Simulation summary

When an O vacancy near the interface of GeO2 on Ge(001) (0.8 Å into the Ge from interface 2, at a site bonded to 2 Ge) is calculated with r2SCAN meta-GGA (remark: one site in one model; one charge is only metastable; not converged with the cell's size; the same calculation in HSE06 missed its lab check), the E(0/-1) − E_V, with E_V of Ge is 0.53 eV and the E(-1/-2) − E_V, with E_V of Ge is 0.57 eV.